Formula, System, Functional, Remark, Result
zincblende gallium monoarsenide, "S_As–V_As complex, total magnetization (μB): 1 for q = +1, 0 for q = 0", HISS, one charge is never the lowest (negative U); one vibration describes it poorly; from an extrapolated curve; such values missed their lab check, Huang–Rhys factor S for relaxation in charge state +1 from the geometry of charge state 0 68
"bare tetragonal SrTiO3(001), SrO-ended", "ordered monolayer of the thiol C18H38S (R-SH → RS* + H*, R = octadecyl, H* on a surface anion), grafting density 3.3 molecules/nm², 1 per simulation cell", r2SCAN+rVV10 on rev-vdW-DF2 geometries, not checked against measurements, reaction energy per molecule relative to the uncoated surface and gas-phase molecules (negative = favorable) -2.92 eV